Computed values

## FeRh2Zn (P4/mmm)
r²SCAN results
unscreened plasma energy of the conduction electrons: 5.14 eV
smallest principal value of unscreened ħω_p: 4.29 eV
fraction of incident sunlight absorbed by an opaque specimen: 41 %
light transmittance τ_v of a 10 nm layer: 14 %
width of the energy range where the principal components of Re ε differ in sign: 0.00 eV
interband ε_2 averaged over 800–2500 nm: 20

## CuMg11Y (C2/m)
r²SCAN results
unscreened plasma energy of the conduction electrons: 4.45 eV
smallest principal value of unscreened ħω_p: 4.04 eV
lowest plasmon energy: 11.11 eV
plasmonic figure of merit −ε′/ε″ at 633 nm: 0.84
fraction of incident sunlight absorbed by an opaque specimen: 24 %
light transmittance τ_v of a 10 nm layer: 18 %

## BaCu2Ga2Al (Cmcm)
r²SCAN results
unscreened plasma energy of the conduction electrons: 3.13 eV
smallest principal value of unscreened ħω_p: 2.25 eV
lowest plasmon energy: 11.99 eV
plasmonic figure of merit −ε′/ε″ at 633 nm: 0.00
fraction of incident sunlight absorbed by an opaque specimen: 41 %
light transmittance τ_v of a 10 nm layer: 17 %

## Cu12Au3Ga (P4/mmm)
r²SCAN results
unscreened plasma energy of the conduction electrons: 7.72 eV
smallest principal value of unscreened ħω_p: 7.63 eV
plasmonic figure of merit −ε′/ε″ at 633 nm: 1.5
fraction of incident sunlight absorbed by an opaque specimen: 21 %
light transmittance τ_v of a 10 nm layer: 40 %
width of the energy range where the principal components of Re ε differ in sign: 0.00 eV

## Rh7Sr3P2 (R-3m)
r²SCAN results
unscreened plasma energy of the conduction electrons: 3.40 eV
smallest principal value of unscreened ħω_p: 2.94 eV
lowest plasmon energy: 21.52 eV
plasmonic figure of merit −ε′/ε″ at 633 nm: 0.46
fraction of incident sunlight absorbed by an opaque specimen: 40 %
light transmittance τ_v of a 10 nm layer: 34 %

## Ga2InAg (P21/m)
r²SCAN results
unscreened plasma energy of the conduction electrons: 7.44 eV
smallest principal value of unscreened ħω_p: 6.83 eV
lowest plasmon energy: 12.21 eV
plasmonic figure of merit −ε′/ε″ at 633 nm: 0.84
fraction of incident sunlight absorbed by an opaque specimen: 21 %
light transmittance τ_v of a 10 nm layer: 13 %

## PdPt4Ag4 (I4/mmm)
r²SCAN results
unscreened plasma energy of the conduction electrons: 5.68 eV
smallest principal value of unscreened ħω_p: 5.49 eV
lowest plasmon energy: 22.84 eV
plasmonic figure of merit −ε′/ε″ at 633 nm: 0.47
fraction of incident sunlight absorbed by an opaque specimen: 33 %
light transmittance τ_v of a 10 nm layer: 25 %

## ZnPd7Sr2P3 (I-4m2)
r²SCAN results
unscreened plasma energy of the conduction electrons: 3.23 eV
smallest principal value of unscreened ħω_p: 1.01 eV
lowest plasmon energy: 13.82 eV
fraction of incident sunlight absorbed by an opaque specimen: 43 %
light transmittance τ_v of a 10 nm layer: 31 %
width of the energy range where the principal components of Re ε differ in sign: 0.10 eV

## Ir7La3Ge2 (R-3m)
r²SCAN results
unscreened plasma energy of the conduction electrons: 2.51 eV
smallest principal value of unscreened ħω_p: 2.36 eV
lowest plasmon energy: 12.51 eV
plasmonic figure of merit −ε′/ε″ at 633 nm: 0.11
fraction of incident sunlight absorbed by an opaque specimen: 38 %
light transmittance τ_v of a 10 nm layer: 17 %

## SnGaIn2 (Fm-3m)
r²SCAN results
unscreened plasma energy of the conduction electrons: 9.44 eV
lowest plasmon energy: 12.12 eV
plasmonic figure of merit −ε′/ε″ at 633 nm: 2.3
fraction of incident sunlight absorbed by an opaque specimen: 11 %
light transmittance τ_v of a 10 nm layer: 11 %
interband ε_2 averaged over 800–2500 nm: 62

## Au4Sr3Sb2 (C2/m)
r²SCAN+rVV10 results
unscreened plasma energy of the conduction electrons: 3.30 eV
smallest principal value of unscreened ħω_p: 0.63 eV
lowest plasmon energy: 11.28 eV
fraction of incident sunlight absorbed by an opaque specimen: 53 %
light transmittance τ_v of a 10 nm layer: 23 %
width of the energy range where the principal components of Re ε differ in sign: 0.51 eV

## Cu3Rh2Mg3 (Pmmm)
r²SCAN results
unscreened plasma energy of the conduction electrons: 4.86 eV
smallest principal value of unscreened ħω_p: 3.39 eV
lowest plasmon energy: 11.91 eV
plasmonic figure of merit −ε′/ε″ at 633 nm: 0.42
fraction of incident sunlight absorbed by an opaque specimen: 36 %
light transmittance τ_v of a 10 nm layer: 28 %

## TiHf4Sc3N8 (R-3m)
r²SCAN results
unscreened plasma energy of the conduction electrons: 5.91 eV
smallest principal value of unscreened ħω_p: 5.70 eV
lowest plasmon energy: 2.62 eV
spectral width of the transmission window above the plasmon: 0.08 eV
plasmonic figure of merit −ε′/ε″ at 633 nm: 4.3
fraction of incident sunlight absorbed by an opaque specimen: 26 %

## AlMn4Nb (F-43m)
r²SCAN results
unscreened plasma energy of the conduction electrons: 2.53 eV
lowest plasmon energy: 19.21 eV
plasmonic figure of merit −ε′/ε″ at 633 nm: 0.12
fraction of incident sunlight absorbed by an opaque specimen: 37 %
light transmittance τ_v of a 10 nm layer: 15 %
interband ε_2 averaged over 800–2500 nm: 51

## Pd2ScLaGe2 (P-3m1)
r²SCAN results
unscreened plasma energy of the conduction electrons: 4.08 eV
smallest principal value of unscreened ħω_p: 3.87 eV
lowest plasmon energy: 13.71 eV
fraction of incident sunlight absorbed by an opaque specimen: 52 %
light transmittance τ_v of a 10 nm layer: 35 %
width of the energy range where the principal components of Re ε differ in sign: 0.00 eV

## Sc3YLa4Se8 (R-3m)
r²SCAN results
unscreened plasma energy of the conduction electrons: 4.73 eV
smallest principal value of unscreened ħω_p: 4.60 eV
lowest plasmon energy: 11.34 eV
plasmonic figure of merit −ε′/ε″ at 633 nm: 0.80
fraction of incident sunlight absorbed by an opaque specimen: 41 %
light transmittance τ_v of a 10 nm layer: 74 %